Simulation summary

WMoSi4, (100)-oriented film, film thickness ca. 8 Å, Miller indices {001} in the underlying tetragonal lattice, Al substitution at the outermost Si positions / DFT (PBEsol) / DOS near EF (about ±0.2 eV): 0.720 states/eV per atom
CsCl-type NiGa, In at the Ga position, 1 out of 16 / DFT (PBE) / DOS near EF (about ±0.4 eV): 0.473 states/eV per atom
In2AlGaO6 (R3) / DFT (PBEsol) / ρ_calc: 6.440 g/cm^3 / avg. NN distance rNN: 1.977 Å / lattice parameter along the a axis: 5.236 Å / lattice parameter c: 13.76 Å / average distance between Al and its 6 nearest neighbours: 1.949 Å / average distance between Ga and its 6 nearest neighbours: 2.035 Å
Ca2NF (R-3m), (11-20) face, film 5.3 angstroms in thickness / HSE06@PBE / calculated direct gap Eg,dir: 1.337 eV